DFT results

Within PET-MAD-S 1.6 (machine-learned potential), CsKPdF6 (F-43m) is found to have a volume of 18.1 Å³ per atom.
orthorhombic In1 N3 Sc1 Y1 (Imm2) was studied in PET-OMAD-S (machine-learned potential) (remark: without LO-TO splitting), where its highest zone-center phonon equals 534 cm⁻¹.
Within PBE+D3(BJ), a 2D sheet of trigonal Hf1 S1 Te1 (P3m1) (number of layers: 1) is found to have a cleavage energy of 0.43 J/m².
a monoclinic C1 Ge2 Si2 Sn1(010) slab (Cm) (7.4 Å thick) was studied in PBE, where its electron affinity equals 4.28 eV.
The neutral Nb vacancy (V_Nb) in orthorhombic C1 N1 Nb2 (Imm2) (supercell size: 32 atoms, reference: pure elements) was studied in SevenNet-0 (machine-learned potential), where its formation energy equals 2.57 eV.
The neutral N vacancy (V_N) (site 4 of 8) in monoclinic N8 Si5 Sn1 (Pm) (28-atom simulation cell) was studied in HSE03 (remark: doubtful), where its computed widest gap near the Fermi level equals 1.415 eV, its net spin moment of the cell equals 0.000 μB and its largest spin moment on one atom equals 0.000 μB.
Within PBE, Co on the Cr site (Co_Cr) in tetragonal Al1 Cr4 Cu1 S8 (I-4m2) (substitution level 1/8) is found to have a substitution energy of 1.05 eV.
Within PBEsol, Sb substituting for Si in Ti2SiGe (C2/m) (1 in 7) is found to have a density of states within about 0.4 eV of the Fermi level of 0.658 states/eV per atom.